DFT results

| crystal | space group | system | functional | remark | result |
|---|---|---|---|---|---|
| Σ19 (116)[1-10] symmetrical tilt grain boundary in body-centered cubic iron | - | - | r2SCAN meta-GGA | not checked against measurements | single-crystal cleavage work parallel to the boundary planes 5.03 J/m² |
| Si(001)-2×1 with all other surface sites capped by H | - | band of the Ge-C stretch of CH3 bonded to Ge (one mode per cell) at the reacting site after the step SiH3CH3(g) → SiH3* + CH3* (at neighbouring atoms of two dimers in one row (bare Ge and bare Ge)), cell area 2.4 nm² | DFT (PBEsol) | the product may have lower forms | average length of the stretching bonds 1.966 Å |
| the gas-phase reaction SnEtCl3 → SnCl3 + Et | - | - | ωB97M-V//PBE0-D3(BJ) | - | bond-breaking enthalpy at 298 K 271.4 kJ mol⁻¹; free energy change ΔG for the reaction at 298 K, 1 bar 217 kJ mol⁻¹; free energy change ΔG for the reaction at 500 K, 1 bar 178 kJ mol⁻¹; free energy change ΔG for the reaction at 700 K, 1 bar 140 kJ mol⁻¹ |
| Ta_Al defect 4.1 Å beneath the Al/Co-terminated (110) surface of CoAl | - | - | RPBE on rescaled rev-vdW-DF2 geometries | the same calculation in rev-vdW-DF2 missed its lab check on pure metals | Ta_Al defect formation energy with chemical potentials from solid Ta and solid Al 0.62 eV |
| ordered Hf0.5Zr0.5O2 | Pc | Sb-on-Hf substitution (Sb_Hf), polar orthorhombic phase, Hf and Zr in alternate (001) planes, charge -2, spin 1/2, about C1 symmetry, nucleus: Hf with 7 O at 2.01 to 2.22 Å, 3.44 Å from the atom with the most spin | DD-PBE0 on HSE06 geometries | hardly checked against measurements for such a metal; this charge is never the stable one; a lower, rearranged state exists; the isotropic part lacks core polarization | A_iso(¹⁷⁷Hf) 14.2 MHz; dipolar ¹⁷⁷Hf hyperfine coupling constant T (A∥ = a_iso + 2T) -0.75 MHz |
| a-Si3N4 (F: 4.3 nm⁻², NH: 4.3 nm⁻²) | - | reaction F* + aniline → NHPh* + HF, in-plane cell area 1.16 nm², pressure of the gas 10 Pa | transition-state theory on r2SCAN+rVV10 | this method missed its lab check on sticking probabilities; its edge-sharing tetrahedra may be unusually reactive; one patch of a glass that a learned potential made; the slab has a lower form; with estimated vibrations | log10 of the first-order pre-exponential factor for reaction of the adsorbed species in s⁻¹ at 250 °C 12.8; common logarithm of the forward reaction rate coefficient (per second, from the adsorbed state) at 250 °C -2.4 |
| polar orthorhombic ZrO2 (space group 29) with cation-site Sr at 3.12% and compensating O vacancies on 1.56% of the O sublattice | - | in-plane cell vectors of the polar phase's (111) plane scaled by 0% biaxial strain, own orientation of lowest energy, one special quasi-random Zr31SrO63 cell | DFT (PBEsol) | not checked against measurements | energy relative to the polar o-phase (Pca2_1) film 0.0 meV per formula unit |
| a shorted capacitor of tetragonal (P4mm) BaTiO3 (001) between SrO-ended SrRuO3(001) electrodes | - | 17 cation planes thick, ending in TiO2, cubic perovskite SrRuO3 strained to fit the film, abrupt single-domain model, with Al in place of all the outermost cations at its top interface, polarized toward the top interface, reached by spontaneous reversal from the opposite polarity, planes counted from the interface that the polarization points away from | r2SCAN+rVV10 | not checked against measurements | N(EF) in cation plane 13 0.00013 per eV per cation; N(EF) in cation plane 14 5.6e-05 per eV per cation; N(EF) in cation plane 15 0.0029 per eV per cation; N(EF) in cation plane 16 0.0032 per eV per cation; N(EF) in cation plane 17 0.0020 per eV per cation |
| perovskite SrTiO3 with 1 Ga for Ti and 1 interstitial H in 8 formula units | - | lowest arrangement found, stress-free, space group Pm | r2SCAN+rVV10 | not checked against measurements; its symmetry isn't settled | largest O displacement magnitude u_max from ideal positions 0.33 Å; mean hydrogen–ligand distance 0.970 Å; shortest nearest-neighbour bond length at H sites 0.970 Å; CN_eff(H) 1 |
| aqueous oxidation of the Si-Si bond of SiH2-SiH2 in the ring SiH2(SiH2)3 (a cluster model of amorphous silicon) by peracetic acid | - | explicit solvation by 3 extra waters, 1 molar etchant, oxidation in more than one elementary step | ωB97M-V/SMD//B3LYP-D4 | this method missed its lab check | ΔG‡ at 25 °C (maximum rise in G from the reactants or any prior minimum) 93.6 kJ mol⁻¹; log10(k_Eyring/s⁻¹) per bond at 25 °C with 1 mol/L etchant -3.6; log k2 (Eyring, per bond, k2 in M⁻¹ s⁻¹, 25 °C, infinite dilution) -3.6 |
| indium zinc oxide (amorphous, 1 In per 1 Zn) | - | Zn atom (neighbours O at 1.94, 1.94, 2.03, 2.25 and 2.27 Å; nearest metal Zn at 2.94 Å; 2.42 Å from the defect) at interstitial H (charge +1; as a hydroxyl; nearest metals Zn at 2.4 Å, In at 2.5 Å, Zn at 2.6 Å, In at 2.6 Å and In at 2.7 Å) | LAK ΔSCF on r2SCAN geometries | not checked against measurements; a learned potential made the glass; without the cell's charged background, about 0.2 eV higher per unit of positive charge | XPS chemical shift ΔEb of the Zn 2p level relative to its mean in the defect-free film -0.15 eV |
| a-HfO2 with a surface OH coverage of 6.7 per nm² | - | reaction SiMe3(NEt2) → SiMe3* + NEt2* (SiMe3(NEt2) = (diethylamino)trimethylsilane), 1.19 nm² supercell | ωB97M-V//r2SCAN+rVV10 | not checked against measurements; a product has no bond to the surface, and might desorb; one patch of a glass that a learned potential made | energy of the adsorbed products relative to the separated reactants -0.56 eV |
| freestanding (111)-oriented ZrO2 thin film 4 cation layers thick, cut from the ferroelectric orthorhombic Pca2_1 phase | - | uncapped clean surfaces, c-axis polar | r2SCAN+rVV10 | not checked against measurements; includes the effect of the field from its faces' net charge | surface excess energy per unit area relative to the parent crystal, averaged over both sides 1.556 J/m²; energy above the bulk monoclinic (P21/c) polymorph 590.4 meV per cation |
| isolated Be⁰–Be⁰ atom pair | - | lowest state found, referenced to the free atoms | scalar-relativistic PBE0 | not checked against measurements | pair potential V(r) at r = 2 Å -0.144 eV; pair potential V(r) at r = 2.2 Å -0.339 eV |
| amorphous Al2O3 on an amorphous InGa3Zn2O8 substrate | - | O atom (bonded to 1 Ga at 1.88 Å, 2 Zn at 1.98 to 2.07 Å and 1 In at 2.23 Å; 6.5 Å into the amorphous InGa3Zn2O8 from the interface) in a stack | HSE06 hybrid DFT | one small model of the interface | q_O (IAO, ground state) -1.03 e |
| clean AlAs (110) facet | - | reaction Bi (adatom) + As (top layer) → Bi (top layer) + As (adatom) (an adatom's exchange into the top layer), 1.36 nm² surface cell | transition-state theory on RPBE//r2SCAN+rVV10 | not checked against measurements; a lower path may exist | decadic logarithm of the kinetic constant for passing over the barrier, k in s⁻¹, at 400 °C 0.4; decadic logarithm of the kinetic constant for passing over the barrier, k in s⁻¹, at 550 °C 2.6; decadic logarithm of the kinetic constant for passing over the barrier, k in s⁻¹, at 700 °C 4.1 |